Crystal & Symmetry & Functional & Remark & Result \\
\hline
In8PAs6Sb & R3m & r2SCAN & without LO-TO splitting & highest phonon wavenumber at q = 0 (without LO–TO splitting) 313 1/cm \\
Sc2Mn3RuSi4 & C222 & PBEsol & doubtful: it relaxed to a cell whose proportions differ from the given one's by over 8% & formation enthalpy -0.65 eV atom⁻¹ \\